Computed values

Compound, Space group, Theory, Remark, E_f [eV atom⁻¹]
AlSc4Y2N7, I4mm, DFT (r2SCAN), doubtful: it includes the strain energy of another functional's geometry, -1.90